Simulation summary

Compound, Symmetry, Method, Result
GaPdFeTi, F-43m, r²SCAN, Ga 4s electron count per atom (filled states) 1.2; occupied Ga 4s band center relative to the Fermi level -7.33 eV; Ga 4p electron count per atom (filled states) 2.7; occupied Ga 4p band center relative to the Fermi level -3.31 eV
AuHgNaS2, Pccm, r²SCAN+rVV10, Hg 5d electron count per atom (filled states) 10; centroid of the occupied Hg 5d PDOS (E_VBM = 0) -6.31 eV; Au 5d electron count per atom (filled states) 9.5; centroid of the occupied Au 5d PDOS (E_VBM = 0) -3.31 eV; S 3p electron count per atom (filled states) 4.9; centroid of the occupied S 3p PDOS (E_VBM = 0) -2.50 eV
Al3CuNi6, P21/m, r²SCAN, Ni 3d electron count per atom (filled states) 8.9; occupied Ni 3d band center relative to the Fermi level -1.97 eV; Cu 3d electron count per atom (filled states) 9.7; occupied Cu 3d band center relative to the Fermi level -3.09 eV; Al 3p electron count per atom (filled states) 2.5; occupied Al 3p band center relative to the Fermi level -4.34 eV
IrNaRb2O6, Fm-3m, r²SCAN, Rb 4p electron count per atom (filled states) 5.9; centroid of the occupied Rb 4p PDOS (E_VBM = 0) -8.60 eV; Ir 5d electron count per atom (filled states) 5.4; centroid of the occupied Ir 5d PDOS (E_VBM = 0) -6.17 eV; O 2p electron count per atom (filled states) 4.8; centroid of the occupied O 2p PDOS (E_VBM = 0) -1.87 eV
AuSi, Cmcm, r²SCAN, Au 5d electron count per atom (filled states) 9.6; occupied Au 5d band center relative to the Fermi level -5.59 eV; Si 3p electron count per atom (filled states) 2.9; occupied Si 3p band center relative to the Fermi level -4.45 eV
ZnTl2CsBr5, I4/mcm, r²SCAN+rVV10, Cs 5p electron count per atom (filled states) 6.0; centroid of the occupied Cs 5p PDOS (E_VBM = 0) -6.80 eV; Tl 6s electron count per atom (filled states) 1.9; centroid of the occupied Tl 6s PDOS (E_VBM = 0) -3.45 eV; Tl 6p electron count per atom (filled states) 0.8; Zn 3d electron count per atom (filled states) 10
Rh2NaGeAs, I4mm, r²SCAN, As 4s electron count per atom (filled states) 1.6; occupied As 4s band center relative to the Fermi level -12.02 eV; As 4p electron count per atom (filled states) 3.5; occupied As 4p band center relative to the Fermi level -4.41 eV
Ag3CuY4, P4/mmm, r²SCAN, Y 4d electron count per atom (filled states) 2.2; occupied Y 4d band center relative to the Fermi level -1.88 eV; Cu 3d electron count per atom (filled states) 9.7; occupied Cu 3d band center relative to the Fermi level -3.04 eV; Ag 4d electron count per atom (filled states) 9.7; occupied Ag 4d band center relative to the Fermi level -5.26 eV
Ba4LiSb3O12, Im-3m, r²SCAN, O 2p electron count per atom (filled states) 5.2; centroid of the occupied O 2p PDOS (E_VBM = 0) -1.80 eV
CuNiAs6, C2/m, r²SCAN, Ni 3d electron count per atom (filled states) 8.8; occupied Ni 3d band center relative to the Fermi level -2.69 eV; Cu 3d electron count per atom (filled states) 9.6; occupied Cu 3d band center relative to the Fermi level -3.70 eV; As 4s electron count per atom (filled states) 1.8; occupied As 4s band center relative to the Fermi level -11.16 eV
MgLaNaPoO6, P21/m, r²SCAN, La 5d electron count per atom (filled states) 1.1; centroid of the occupied La 5d PDOS (E_VBM = 0) -2.23 eV; La 4f electron count per atom (filled states) 0.2; centroid of the occupied La 4f PDOS (E_VBM = 0) -1.40 eV; Po 6p electron count per atom (filled states) 1.3; centroid of the occupied Po 6p PDOS (E_VBM = 0) -4.54 eV
Ba2ZnAlF9, Pnma, r²SCAN, Ba 5p electron count per atom (filled states) 5.9; centroid of the occupied Ba 5p PDOS (E_VBM = 0) -9.12 eV; Zn 3d electron count per atom (filled states) 10; centroid of the occupied Zn 3d PDOS (E_VBM = 0) -2.61 eV; Al 3p electron count per atom (filled states) 0.5; centroid of the occupied Al 3p PDOS (E_VBM = 0) -3.82 eV
In4Pd5Hf, P4/mmm, r²SCAN, Hf 5d electron count per atom (filled states) 2.8; occupied Hf 5d band center relative to the Fermi level -3.23 eV; Pd 4d electron count per atom (filled states) 9.3; occupied Pd 4d band center relative to the Fermi level -3.50 eV; In 5s electron count per atom (filled states) 1.0; occupied In 5s band center relative to the Fermi level -6.57 eV
ordered Cd0.5Zn0.5Te, Cm, r²SCAN+rVV10, Te 5p electron count per atom (filled states) 5.1; centroid of the occupied Te 5p PDOS (E_VBM = 0) -2.26 eV
Y5Ir19P12, P-62m, r²SCAN, Y 4d electron count per atom (filled states) 2.3; occupied Y 4d band center relative to the Fermi level -3.77 eV; Ir 5d electron count per atom (filled states) 7.9; occupied Ir 5d band center relative to the Fermi level -4.09 eV; P 3p electron count per atom (filled states) 3.5; occupied P 3p band center relative to the Fermi level -6.44 eV
AlIrCoFe, F-43m, r²SCAN, Fe 3d electron count per atom (filled states) 6.5; occupied Fe 3d band center relative to the Fermi level -3.83 eV; Co 3d electron count per atom (filled states) 7.9; occupied Co 3d band center relative to the Fermi level -2.36 eV; Ir 5d electron count per atom (filled states) 8.2; occupied Ir 5d band center relative to the Fermi level -3.60 eV
C8H13BaCoNO10, P-1, r²SCAN+U+rVV10, Ba 5p electron count per atom (filled states) 6.0; centroid of the occupied Ba 5p PDOS (E_VBM = 0) -11.07 eV; Co 3d electron count per atom (filled states) 7.2; centroid of the occupied Co 3d PDOS (E_VBM = 0) -2.34 eV; C 2p electron count per atom (filled states) 2.4; centroid of the occupied C 2p PDOS (E_VBM = 0) -5.96 eV
CaLiNaI4, Imma, r²SCAN+rVV10, I 5p electron count per atom (filled states) 5.7; centroid of the occupied I 5p PDOS (E_VBM = 0) -1.21 eV
CaZn2BiSb, P3m1, r²SCAN+rVV10, Zn 3d electron count per atom (filled states) 10; occupied Zn 3d band center relative to the Fermi level -7.87 eV; Bi 6s electron count per atom (filled states) 1.8; occupied Bi 6s band center relative to the Fermi level -11.45 eV; Bi 6p electron count per atom (filled states) 4.7; occupied Bi 6p band center relative to the Fermi level -2.75 eV
Rb6Au3ICl2, C2/m, r²SCAN+rVV10, Cl 3p electron count per atom (filled states) 5.8; centroid of the occupied Cl 3p PDOS (E_VBM = 0) -1.94 eV
CsFe3Se2O6F6, P-3m1, r²SCAN+U, Cs 5p electron count per atom (filled states) 6.0; centroid of the occupied Cs 5p PDOS (E_VBM = 0) -5.34 eV; Fe 3d electron count per atom (filled states) 5.6; centroid of the occupied Fe 3d PDOS (E_VBM = 0) -5.83 eV; Se 4p electron count per atom (filled states) 2.1; centroid of the occupied Se 4p PDOS (E_VBM = 0) -4.39 eV
Sc2LaO4, Cmcm, r²SCAN, La 5d electron count per atom (filled states) 1.3; occupied La 5d band center relative to the Fermi level -5.90 eV; La 4f electron count per atom (filled states) 0.2; occupied La 4f band center relative to the Fermi level -4.83 eV; Sc 3d electron count per atom (filled states) 1.3; occupied Sc 3d band center relative to the Fermi level -5.61 eV
CrMnIrGe, F-43m, r²SCAN, Cr 3d electron count per atom (filled states) 5.2; occupied Cr 3d band center relative to the Fermi level -2.92 eV; Mn 3d electron count per atom (filled states) 5.6; occupied Mn 3d band center relative to the Fermi level -3.63 eV; Ir 5d electron count per atom (filled states) 8.1; occupied Ir 5d band center relative to the Fermi level -4.07 eV
Au2BaGeSe2S2, C2, r²SCAN+rVV10, Ge 4p electron count per atom (filled states) 2.2; Se 4p electron count per atom (filled states) 4.7; centroid of the occupied Se 4p PDOS (E_VBM = 0) -3.30 eV; S 3p electron count per atom (filled states) 4.8; centroid of the occupied S 3p PDOS (E_VBM = 0) -3.69 eV